Simulation summary

SrCa3Ni4C4 [I-42m]; PET-OMat-S (machine-learned potential); formation energy 0.02 eV per atom